Calculated properties

The neutral V_Ag defect in barium silver oxide BaAgO₂ (P4/mmm) (32-atom supercell, elemental reference states) was studied in PET-MAD-S 1.6 (machine-learned potential), where its ΔEf equals 0.82 eV.

Within DFT-r2SCAN, the neutral V_Cd defect (site 1 of 2) in cadmium mercury zinc sulfide Cd₂HgZn₃S₆ (P3m1) (36-atom supercell) (remark: doubtful: the moment doesn't fit the electron count, so bands are partly filled on this k-mesh) is found to have a calculated largest energy gap near the Fermi level of 1.085 eV and a calculated HOMO-LUMO gap of 0.000 eV.

The neutral V_Y defect (site 2 of 2) in Y-Au-Ga compound Y₃Au₇Ga₄ (P-1) (28-atom supercell) was studied in r2SCAN+SOC, where its density of states N(E) averaged over approximately EF ± 0.4 eV equals 0.431 states/eV per atom.

the Mg-Zn-Ga compound Mg₆ZnGa₂ (P-62m) was studied in DFT-r2SCAN, where its cell volume per atom equals 19.4 Å^3/atom.

A nanosheet of HfSeH₂ (R-3m) (1 layer thick) was studied in HSE06+D3, where its calculated minimum direct band gap equals 1.649 eV and its directionally averaged hole effective mass (harmonic mean) equals 0.443 m_0.

The (110) surface of KNaPdSe2 (Cmc21) (14.3 Å film) was studied in HISS, where its VBM depth below vacuum equals 3.86 eV.

The (110) facet of cesium chromium telluride Cs₄CrTe₄ (I-42m) (slab thickness = 15.9 Å) was studied in DFT-r2SCAN, where its γ_surf equals 0.21 J m-2.

Within DFT-r2SCAN, the Ta-W compound Ta₂W (P-3m1) is found to have a cell volume per atom of 17.2 Å^3/atom.

Within DFT (LDA), the (001) surface of Rh4Co (C2/m) (16.8 Å film) is found to have a net magnetization of 0.40 μ_B/atom.

Within HSE12, the Mg-Rh-Au compound Mg₈Rh₂Au (P-1) is found to have a density of states N(E) averaged over approximately EF ± 0.4 eV of 0.271 states/eV per atom.

The (010) facet of zinc tin oxide ZnSnO₃ (Pnc2) (slab thickness = 11.7 Å) was studied in DFT-HSE06, where its VBM depth below vacuum equals 6.87 eV.

Within HISS, a film with its surfaces parallel to the (110) planes of indium antimonide InSb (about 8 Å thick, with arsenic in place of the outermost antimony) is found to have a calculated bandgap of 0.00 eV.